First-principles data

Ag3Cu3Sn2 in Pmm2, Pd-for-Ag substitution (site 2 of 2), -0.75% biaxial strain in the (100) plane (indexed on the ordered cell), 1 in 12 by PET-MAD-S 1.6 (machine-learned potential) → substitution energy E_sub -1.03 eV